Computed values

compound; symmetry; theory; theoretical band gap [eV]
C10H4F2O2Te; Pnma; r2SCANh; 3.65